Simulation summary

formula & space group & system & method & largest spin moment on one atom [μB] \\
\hline
AgCuF$_6$(10-10) surface & R-3 & 6.1 Å film & r2SCAN+rVV10 & 1.056 \\